Simulation summary

formula & space group & case & method & remark & result \\
\hline
BeAs$_{2}$ & C2/c & H interstitial & r²SCAN with HSE06 band edges & further charges may be stable & E$_{ZPL}$ (hole capture, initial charge -1) 0.63 eV; E$_{rel}$ (h⁺ capture at q = -1) 0.13 eV; average phonon energy for hole capture in charge state -1 67 meV; lower-bound Huang-Rhys factor for capture of a hole by the defect with charge -1 1.9; classical activation barrier to radiationless hole capture at a centre of charge -1 0.48 eV; photoluminescence peak energy for radiative recombination of a valence-band hole with the defect in charge state -1 0.50 eV \\
AgMg2InSe4 & I-42m & Sr on Ag's site, in the growth that favours it most & r²SCAN+rVV10 with HSE06 band edges & - & energy of formation for net charge +1 with the electron chemical potential at the VBM 0.14 eV; energy of formation for net charge 0 with the electron chemical potential at the VBM 2.31 eV; energy of formation for net charge -1 with the electron chemical potential at the VBM 5.12 eV \\
rutile germanium(IV) oxide & - & defect pair of N on the O site and F on the O site & HSE06 & - & (+1/0) charge transition level above the VBM 1.68 eV; donor ionization energy (+1/0) 2.06 eV \\
SrLa$_{2}$O$_{4}$ & Fd$\bar{3}$m & O monovacancy, under the most favorable growth conditions for the defect & r²SCAN with HSE06 band edges & further charges may be stable & energy of formation for net charge +2 with the electron chemical potential at the VBM -6.34 eV; energy of formation for net charge +1 with the electron chemical potential at the VBM -3.53 eV; energy of formation for net charge 0 with the electron chemical potential at the VBM 0.59 eV \\
W$_{2}$MnB$_{2}$ & P4/mbm & (201) face, B termination above W & r2SCAN & - & WF 4.75 eV \\
LiCu$_{2}$Si & Fm$\bar{3}$m & (100) face, LiSi termination above 2 Cu & r2SCAN & - & WF 3.63 eV \\
CaTiTeO6 & P312 & Ti on Te's site & r²SCAN with HSE06 band edges & further charges may be stable & (−1/−2) charge transition level above the VBM 1.93 eV; (−1/−2) charge transition level below the CBM 2.36 eV \\
Al$_{2}$CS & P$\bar{4}$m2 & C-on-Al antisite & r²SCAN with HSE06 band edges & - & (+1/0) charge transition level above the VBM 1.15 eV; donor ionization energy (+1/0) 0.04 eV \\
Hf$_{3}$NbC$_{4}$ & R$\bar{3}$m & (01$\bar{1}$2) face, a half-occupied layer of Hf termination above 2 C & r2SCAN & - & average surface stress (f$_{xx}$ + f$_{yy}$)/2 (positive in tension) 0.2 N/m \\
gadolinium oxide fluoride (GdOF) & R$\bar{3}$m & (10$\bar{1}$1) face, F termination above Gd, from the bulk band edges & HSE06 & - & electron affinity (EA) 1.69 eV \\
Ca$_{2}$MnIr$_{3}$ & R$\bar{3}$m & (01$\bar{1}$2) face, a half-occupied layer of MnIr termination above Ca & r2SCAN & - & local magnetic moment of the topmost Mn atoms 3.94 Bohr magnetons \\
RhVSe$_{4}$ & Cm & - & r²SCAN+rVV10 & - & atomic volume 20.2 Å^3/atom \\
K$_{2}$VO$_{2}$F$_{3}$ & Pnma & (001) face, K termination above F, from the bulk band edges & HSE06 & - & ionization potential 6.33 eV \\
La$_{3}$CuSiSe$_{7}$ & P6$_{3}$ & Si-on-Cu antisite & HSE06 & - & (+3/+2) charge transition level above the VBM 0.35 eV; (+3/+2) charge transition level below the CBM 1.92 eV; (+2/+1) charge transition level above the VBM 0.95 eV; (+2/+1) charge transition level below the CBM 1.32 eV \\
Ca$_{2}$BiO$_{2}$(AsO$_{4}$) & Cmc2$_{1}$ & O monovacancy, site multiplicity 8, Wyckoff letter b, coordinates 0.15, 0.5, 0.75 & HSE06 & - & (+2/0) charge transition level above the VBM 2.41 eV; (+2/0) charge transition level below the CBM 2.12 eV \\
InF2 & C2/c & (111) surface, ending in F over F & r2SCAN & - & average surface stress (f$_{xx}$ + f$_{yy}$)/2 (positive in tension) 0.1 N/m \\
Mg2InPN4 & Pmn21 & Zn on In's site & r²SCAN with HSE06 band edges & further charges may be stable & zero-phonon energy for electron capture at a centre of charge 0 2.45 eV; d$_{FC}$ (electron capture, initial charge state 0) 0.53 eV; avg. phonon energy (e⁻ capture at q = 0) 76 meV; Huang–Rhys factor (lower bound) for electron capture in the 0 charge state 6.9; classical energy barrier to non-radiative electron capture by the defect in charge state 0 1.73 eV; luminescence band maximum for radiative capture of an electron by the defect with charge 0 1.92 eV \\
Mg$_{5}$CoO$_{6}$ & C2/m & (111) face, Mg$_{2}$O$_{2}$ termination above MgCoO$_{2}$ & r²SCAN+U & - & offset of occupied surface levels above the VB edge 0.20 eV; unoccupied surface-state depth (E$_{c}$ − E$_{ss}$) 0.45 eV; average surface stress (f$_{xx}$ + f$_{yy}$)/2 (positive in tension) 1.8 N/m \\
carbon dioxide (CO$_{2}$) & P4$_{2}$/mnm & (001) face, CO$_{2}$ termination above CO$_{2}$ & r²SCAN+rVV10 & - & theoretical forbidden gap width at the crystal surface 7.19 eV \\
ordered Cd$_{0.875}$Zn$_{0.125}$Te & F$\bar{4}$3m & Te$_\text{i}$ migration, path: the easiest & HSE06 on a learned potential's paths & - & migration barrier 0.34 eV \\
magnesium carbodiimide (MgCN$_{2}$) & R$\bar{3}$m & Cu interstitial, under the most favorable growth conditions for the defect & r²SCAN with HSE06 band edges & - & energy of formation for net charge +2 with the electron chemical potential at the VBM 1.50 eV; energy of formation for net charge +1 with the electron chemical potential at the VBM 1.39 eV; energy of formation for net charge 0 with the electron chemical potential at the VBM 5.07 eV; energy of formation for net charge -1 with the electron chemical potential at the VBM 8.52 eV \\
ferroelectric orthorhombic zirconium(IV) oxide & - & Dy on the Zr site & r²SCAN with HSE06 band edges & - & luminescence band width at 300 K for capture of an electron by the defect with charge 0 0.64 eV \\
Ta$_{4}$AlC$_{3}$ & P6$_{3}$/mmc & neutral Ta monovacancy, 4e (0, 0, 0.16), Ta-rich environment & r2SCAN & - & defect formation enthalpy ΔH$_{f}$ 2.78 eV \\
Cu1.9In0.1O & Pn-3m & random alloy & r2SCAN & The cell didn't keep the structure that is given, since its atoms moved up to 1.3 Å from their sites, so its values are those of a distorted form & formation energy from the elements -0.48 eV per atom \\